First-principles data

compound  case  method  result
Sr-doped monoclinic HfO2 (P21/c) with Sr on 3.12% of cation sites and charge-compensating vacancies on 1.56% of O sites  epitaxially strained to the (111) plane of the polar phase at +1% biaxial strain, in its own lowest-energy orientation, single Hf31SrO63 SQS  r²SCAN+rVV10  volume per cation 32.97 Å^3; σ∥ (mean in-plane stress, tensile positive) -5.5 GPa
Pca2_1 HfO2:Ce (6.25% of cation sites) with the dopants placed in successive adjacent cation planes perpendicular to the polar phase's c axis  stress-free Hf30Ce2O64 supercell, uniform ferroelectric switching through the tetragonal phase  r²SCAN+rVV10  transition-state volume per cation 33.59 Å^3; theoretical band gap (at the transition state) 2.57 eV
Er-doped monoclinic Hf0.5Zr0.5O2 (P21/c) with Er on 6.25% of cation sites and charge-compensating vacancies on 1.56% of O sites  epitaxially strained to the (001) plane of the polar phase at -2% biaxial strain, in its own lowest-energy orientation, single Hf15Zr15Er2O63 SQS  r²SCAN+rVV10  volume per cation 34.02 Å^3; σ∥ (mean in-plane stress, tensile positive) -9.8 GPa
Y-substituted Pbca Hf0.5Zr0.5O2 (antipolar orthorhombic), Y/(all cations) = 6.25%, compensating O vacancy site fraction = 1.56%  relaxed lattice parameters and positions (zero stress), one Hf15Zr15Y2O63 SQS, no configurational averaging  r²SCAN+rVV10  volume per cation 33.63 Å^3